{"formula": "LaRuIrB2", "sg": "I-4m2", "xc": "PET-OMat-S (machine-learned potential)", "volume per atom [A^3/atom]": 15.9}
{"formula": "hexagonal Sc3Ga", "sg": "P63/mmc, No. 194", "xc": "DFT-PBEsol", "volume per atom [A^3/atom]": 20.2}
{"formula": "monoclinic Zr3InC", "sg": "C2/m, No. 12", "xc": "r2SCAN+SOC", "volume per atom [A^3/atom]": 19.3}
{"formula": "cubic Hg4PoTe3", "sg": "Pm-3m, No. 221", "xc": "DFT-PBEsol", "volume per atom [A^3/atom]": 27.6}
{"formula": "hexagonal Sc6RhAs2", "sg": "P-62m, No. 189", "xc": "DFT-r2SCAN", "volume per atom [A^3/atom]": 20.1}
{"formula": "tetragonal Ta2NbCo2Cu", "sg": "I4/mmm, No. 139", "xc": "DFT-PBEsol", "volume per atom [A^3/atom]": 13.9}
{"formula": "tetragonal FeCo2Ni2", "sg": "I4mm, No. 107", "xc": "PET-OMat-S (machine-learned potential)", "volume per atom [A^3/atom]": 11.0}
{"formula": "ZnIn2SiN4", "sg": "I-42m", "xc": "SG4", "volume per atom [A^3/atom]": 12.6}
{"formula": "rhombohedral Au2In2SnBi", "sg": "R3m, No. 160", "xc": "PET-OMat-S (machine-learned potential)", "volume per atom [A^3/atom]": 26.6}
{"formula": "Al2SbBi", "sg": "I-42d", "xc": "r2SCAN+rVV10", "volume per atom [A^3/atom]": 30.5}
{"formula": "tetragonal BeCN2", "sg": "I-4m2, No. 119", "xc": "DFT-HSE06", "volume per atom [A^3/atom]": 9.5}
{"formula": "tetragonal Mg2CdZn2S5", "sg": "I-4m2, No. 119", "xc": "r2SCAN+D3(BJ)-ATM", "volume per atom [A^3/atom]": 21.6}